1. ordered Ge0.5SiSn0.5C in P3m1, trigonal, point defect Vac(Sn)^0, 24-atom cell, μ_i = μ_i(pure element): PBE+D3(BJ) (remark: doubtful: it includes the strain energy of another functional's geometry) formation enthalpy 3.4 eV
2. ordered In0.4Ga0.6As in C2, monoclinic: GGA-PBEsol lowest optical-branch frequency at the BZ center (negative for an imaginary mode) 67.54 1/cm
3. CoNi(10-10) slab in R-3m, rhombohedral, 3.5 Å slab: AM05 D(E) averaged from about 0.2 eV below to about 0.2 eV above E_F 1.457 states/eV per atom, spin polarisation near the Fermi level -77.64 %, largest local magnetic moment (spin contribution) 1.866 μ_B
4. C14 TaMn2(10-10) slab, 12.3 Å slab: GGA-PBEsol (remark: doubtful) D(E) averaged from about 0.2 eV below to about 0.2 eV above E_F 1.462 states/eV per atom
5. MnZnS2(11-20) slab in P3m1, trigonal, 3.8 Å slab: r²SCAN (remark: not the ground state) surface energy per unit area 0.5 J m-2
6. TiSTe, point defect As(Te) in a sheet, 1/12 substitution: DFT-LDA (remark: doubtful: it includes the strain energy of another functional's geometry) energy of substitution 0.7 eV
7. Zn2STe in R3m, (11-20) surface, 8.1 Å film: GGA-PBEsol average nearest-neighbor distance ⟨d_NN⟩ 2.358 Å, slab thickness between the outermost nuclei 7.008 Å, minimum interatomic distance 2.260 Å
8. Ga3Al2As5 in R3m, (11-20) surface, 8.1 Å film: PBE+D3(BJ) E_vac − E_VBM 5.0 eV